r²SCAN gives LaRe2Ni9 (R-3m) a shear modulus μ of 96 GPa and a Young's modulus (Y) of 248 GPa. r²SCAN gives TaW3B2 (Fmm2) a shear modulus μ of 186.2 GPa and a Young's modulus (Y) of 469 GPa. r²SCAN predicts that RbTlCl2 (Fd-3m) has a shear modulus μ of 8 GPa and a Young's modulus (Y) of 20 GPa. r2SCAN+U gives NaMnO2 (I41/amd) a shear modulus μ of 67.6 GPa and a Young's modulus (Y) of 171 GPa. GGA-PBE gives antifluorite Na2Te a shear modulus μ of 11.2 GPa and a Young's modulus (Y) of 28 GPa. GGA-PBE gives zircon-type ScAsO4 (I41/amd) a shear modulus μ of 67.1 GPa and a Young's modulus (Y) of 173 GPa. GGA-PBE gives Y2ReOs3 (P63/mmc) a shear modulus μ of 46.4 GPa. r²SCAN predicts that fluorite-type SrCl2 (Fm-3m) has a shear modulus μ of 15 GPa and a Young's modulus (Y) of 40 GPa. When it is measured, the shear modulus is 14.41 GPa (fluorite, 298 K, Hill average of single-crystal constants, Brillouin scattering elastic constants).